DFT results

1. YVO2(SeO3)2 in P2_1/c, No. 14: Boltzmann equation in r2SCAN share of the lattice thermal conductivity that is tunnelling between modes at 300 K by the Boltzmann equation in r2SCAN 37.09 %, ratio of the best direction's lattice thermal conductivity to the worst's at 300 K by the Boltzmann equation in r2SCAN 1.52, lattice thermal conductivity in its worst direction at 300 K by the Boltzmann equation in r2SCAN 0.78 W/(m K), mean width of the phonons, as a share of their frequency, at 300 K by the Boltzmann equation in r2SCAN 4.25 %
2. Na2Sr3P4 in P2_1/c, No. 14: Boltzmann equation in r2SCAN+rVV10 share of the lattice thermal conductivity that is tunnelling between modes at 300 K by the Boltzmann equation in r2SCAN 11.68 %, ratio of the best direction's lattice thermal conductivity to the worst's at 300 K by the Boltzmann equation in r2SCAN 1.18, lattice thermal conductivity in its worst direction at 300 K by the Boltzmann equation in r2SCAN 2.02 W/(m K), mean width of the phonons, as a share of their frequency, at 300 K by the Boltzmann equation in r2SCAN 1.81 %, mean lattice thermal conductivity at 300 K by the Boltzmann equation in r2SCAN 2.20 W/(m K)
3. NaAl5Ti2O12 in Pbam, No. 55: Boltzmann equation in r2SCAN share of the lattice thermal conductivity that is tunnelling between modes at 300 K by the Boltzmann equation in r2SCAN 9.99 %, ratio of the best direction's lattice thermal conductivity to the worst's at 300 K by the Boltzmann equation in r2SCAN 4.17, lattice thermal conductivity in its worst direction at 300 K by the Boltzmann equation in r2SCAN 4.05 W/(m K), mean width of the phonons, as a share of their frequency, at 300 K by the Boltzmann equation in r2SCAN 1.73 %, mean lattice thermal conductivity in r2SCAN at 300 K 8.56 W/(m K)
4. cubic GaAs: Boltzmann equation in r2SCAN share of the lattice thermal conductivity that is tunnelling between modes at 300 K by the Boltzmann equation in r2SCAN 0.28 %, ratio of the best direction's lattice thermal conductivity to the worst's at 300 K by the Boltzmann equation in r2SCAN 1.00, lattice thermal conductivity in its worst direction at 300 K by the Boltzmann equation in r2SCAN 44.24 W/(m K), mean width of the phonons, as a share of their frequency, at 300 K by the Boltzmann equation in r2SCAN 0.47 %, mean lattice thermal conductivity in r2SCAN at 300 K 44.2 W/(m K); vs experiment: thermal conductivity 0.46 W/(cm K), or 46 W/(m K) (300 K)